Calculated properties

With hybrid DFT (HSE06), we obtain for Sr2Mg2ZnHg3Si4 (Cm) (constrained to the Sr2Mg2ZnCu3Si4 lattice) a density of states within about 0.4 eV of the Fermi energy of 0.111 states/eV per atom.

Calculations on CoNi6Sb (P4/mmm) (biaxially strained by +1% in the (110) plane, cell otherwise fixed) with GAM yield a density of states within about 0.2 eV of the Fermi energy of 1.308 states/eV per atom, a spin polarisation in the vicinity of the Fermi level of -75.00 % and a highest spin magnetic moment among all atomic sites of 2.070 Bohr magnetons.

Calculations on K2ScAlF4Cl4 (I4/mmm) with SG4 yield a formation energy of -2.66 eV/atom.

With r²SCAN+rVV10, we obtain for tungsten diarsenide (C2/m) a formation energy of 0.54 eV/atom.

Calculations on rosiaite-type manganese antimonate with RPA@r²SCAN yield a formation energy of -1.70 eV/atom.

Calculations on plutonium diselenide (P4/nmm) ((001) plane strained biaxially by +1.5%) with M06-SX yield a magnetic moment of 1.65 μB/atom.

Calculations on brookite titanium dioxide (uniaxial strain ε = +0.75% along [100]) with DFT (PBEsol) yield an electron effective mass m* of 1.38 mₑ. Experiment gives unstrained TiO2 (anatase, I41/amd) an electron mass of 1 m_e (smallest effective mass, slightly oxygen-deficient).

Calculations on Cd2Hg2S3Se (Pm) ((010) plane strained biaxially by -1.5%) with DFT-LDA yield an average volume per atom of 24.2 Å³/atom.

Calculations on gadolinium oxychloride (P4/nmm) (uniaxial strain ε = +1.5% along [001]) with GAM yield an average volume per atom of 18.6 Å³/atom.

With DFT (PBEsol), we obtain for FeSi5 (I4/mcm) a density of states within about 0.4 eV of the Fermi energy of 0.495 states/eV per atom, a Hill-averaged shear modulus G_H of 52.47 GPa, a polycrystalline Young's modulus (Hill) of 140.7 GPa, an elastic constant C11 of 270.2 GPa, an elastic constant C12 of 80.29 GPa and an elastic constant C13 of 72.28 GPa.

Calculations on MgCoNi3O8 (R-3m) ((11-20) plane strained biaxially by -3%) with DFT (PBEsol) yield a density of states within about 0.4 eV of the Fermi energy of 0.628 states/eV per atom, an elastic strain energy of 13.03 meV atom⁻¹ and a mean in-plane stress (negative in compression) of -7.275 GPa.

Calculations on Pr2ZrO2 (I4/mmm) with MS1 (remark: doubtful: it includes the strain energy of another functional's geometry) yield a formation energy of -1.97 eV/atom.